Calculated properties

low-density amorphous InGaZnO4 (5.24 g/cm³), O atom (bonded to 2 In and 1 Ga; 3.49 Å from the defect) at interstitial H (charge -1; as H on metal; nearest metals Zn at 1.7 Å, Zn at 1.8 Å, Ga at 3.3 Å, In at 3.5 Å and In at 3.6 Å) by r2SCAN (remark: not checked against measurements; a learned potential made the glass; usually not the lowest form at this charge; includes a lasting rearrangement of the glass; without the cell's charged background, about 0.2 eV higher per unit of positive charge; with the core hole its sign may differ) -> initial-state O 1s binding-energy shift (relative to its element's mean in the defect-free film) -0.23 eV, initial-state O 1s binding-energy shift (relative to the same atom without the defect) 0.21 eV